Simulation summary

sX-LDA predicts that Mg2TaO3 (space group P-3m1) has a calculated band gap of 0.0 eV.
HSE06 hybrid DFT gives calcium ferrite-type CaAl2O4 (pressure: 12 GPa) a calculated band gap of 6.8 eV.
HSE06+D3(BJ) predicts that TeOI2 (space group Pmmn, orthorhombic) has a calculated band gap of 1.8 eV.
HSE06 hybrid DFT predicts that manganese(II) selenate (space group Cmcm, orthorhombic) (-0.75% equibiaxial strain in (001)) has a calculated band gap of 2.8 eV.